| compound | case | theory | remark | number of contacts per unit area between film Zr and electrode Si atoms [per nm²] | d_min(Zr_film–Si_electrode) [Å] | mean contact distance d(Zr_film–Si_electrode) [Å] |
|---|---|---|---|---|---|---|
| short-circuited CoSi₂(001)/Hf₀.₅Zr₀.₅O₂(001)/CoSi₂(001) capacitor with a ferroelectric Pca2_1 film and Si-terminated electrodes | 8 cation planes thick, ordered alloy, fluorite-type CoSi2 strained to fit the film, abrupt single-domain model, polarization counted from cubic fluorite, at the interface that the polarization points toward | r2SCAN+rVV10 | not checked against measurements; the electrode is strained by up to 5.1% | 15.1 | 2.83 | 2.93 |